amorphous phase of In-Ga-Zn-O with 5:1:6 cation stoichiometry, Zn atom (bonded to 5 O; 3.99 Å from the defect) at an O vacancy (charge +2; the missing O was bonded to 4 Zn; nearest metals Zn at 2.0 Å, Zn at 2.1 Å, Zn at 2.1 Å, Zn at 2.3 Å and Ga at 3.3 Å) / LAK on r²SCAN geometries (remark: such values missed their lab check; a learned potential made the glass; the sign means little, as η is near 1) / QCC C_Q for Zn-67 -20.5 MHz
zirconium(IV) silicate in I4<sub>1</sub>/amd, defect pair of an yttrium dopant on a zirconium site and a vacant oxygen site (Y<sub>Zr</sub>–Va<sub>O</sub>), charge +1, atom: O with 2 Si at 1.65 to 1.75 Å and 1 Zr at 2.33 Å, 4.2 Å from the defect / DFT (r2SCAN) / ground-state Bader charge of O -1.61 e / O Bader charge variation ΔQ with respect to the perfect lattice -0.13 e
4-atom Nb cluster on β-Si<sub>3</sub>N<sub>4</sub>(10-10) with 4.5 NH<sub>2</sub> and 4.5 NH per nm², unreacted with the surface / DFT (PBEsol) (remark: the same calculation in r2SCAN+rVV10 missed its lab check; may include a change of the surface itself; rests on an intact structure that is metastable against reacting with the surface; the flat form isn't level) / energy of the non-flat (heaped or upright) geometry referenced to the flat-lying geometry -0.41 eV
(V_O + H) near the interface of amorphous Al<sub>2</sub>O<sub>3</sub> with overlying orthorhombic Hf<sub>0.5</sub>Zr<sub>0.5</sub>O<sub>2</sub>(100), 0.7 Å into the amorphous Al2O3 from interface 1 / DFT (r2SCAN) (remark: one site in one model; a lower structure may be missing; the passivant doesn't stay bonded at the defect; not checked against measurements) / E<sub>b</sub>(H) at constant q = +2 (vs. free H atom, E<sub>b</sub> > 0 means bound) 0.82 eV